Computed values

Compound  Space group  System  Method  Computed E$_{g}$ [eV]
Bi3Sb5O4S8  Imm2  -  HSE06+D3(BJ)  0.57
Nb$_{2}$CN  P$\bar{6}$m2  (11$\bar{2}$0) slab, film thickness 7.5 Å  v2-sregTM  0.00
LuWN$_{3}$  R3c  -  DSH  2.48
ordered Zn0.5Hg0.5S0.25Se0.25Te0.5  Pmm2  -  PBEsol  0.00